optB88-vdW run on zirconium tetrafluoride, neutral F vacancy defect (Vac_F) in a sheet, 40-atom cell finished: M_tot per cell = 1 μ_B, largest single-site spin moment (m_max) = 0.157 μ_B
PBEsol run on Cd7 Hg1 S7 Se1 (space group R3m), neutral Cd vacancy defect (Vac_Cd) (site 7 of 7), 48-atom cell (remark: doubtful) finished: M_tot per cell = 0.134 μ_B, largest single-site spin moment (m_max) = 0.068 μ_B
mBEEF run on MgZrF6 (space group Fm-3m), V substituting for Zr, 1 in 4 finished: M_tot per cell = 1 μ_B, largest single-site spin moment (m_max) = 1.050 μ_B
LDA run on 2H-tungsten disulfide (space group P6_3/mmc), Mg substituting for W (Mg_W), 1 in 8 (remark: doubtful: the moment doesn't fit the electron count, so bands are partly filled on this k-mesh) finished: M_tot per cell = 0.560 μ_B, largest single-site spin moment (m_max) = 0.116 μ_B
PBEsol run on BaMgSiS4 (space group P21/m), Al substituting for Mg, 1 in 4 (remark: doubtful) finished: M_tot per cell = 0.307 μ_B, largest single-site spin moment (m_max) = 0.053 μ_B
PBEsol+SOC run on Be1 H2 O2 (space group P2_12_12_1), Au substituting for Be (Au_Be), 1 in 8 finished: M_tot per cell = 0.977 μ_B, largest single-site spin moment (m_max) = 0.440 μ_B, maximum absolute site-resolved orbital moment m_orb = 0.228 μ_B
optB88-vdW run on LaAlO3 (space group Imma), Ge substituting for Al, 25% Ge (remark: doubtful) finished: M_tot per cell = 0.314 μ_B, largest single-site spin moment (m_max) = 0.059 μ_B
PBEsol+D3(BJ) run on Ag5 F8 In1 (space group I-4), neutral O interstitial defect (O_i), 28-atom cell finished: M_tot per cell = 2.073 μ_B, largest single-site spin moment (m_max) = 0.676 μ_B